Simulation summary

amorphous InGaZnO4, In atom (with a share of the trapped electrons; neighbours O at 2.14, 2.19, 2.25, 2.32 and 2.40 Å; nearest metal Zn at 2.73 Å; 2.82 Å from the defect) at interstitial H (charge -1; as a hydroxyl; nearest metals Zn at 2.4 Å, Zn at 2.6 Å, In at 2.8 Å, In at 2.8 Å and In at 2.9 Å) by LAK ΔSCF on r2SCAN geometries (remark: not checked against measurements; a learned potential made the glass; it may ionize in a larger cell; metals trap two of the electrons, and in HSE06 such forms are almost never as stable as charge +1; without the cell's charged background, about 0.2 eV higher per unit of positive charge) → core-level In 3d binding-energy shift (relative to its element's mean in the defect-free film) -0.82 eV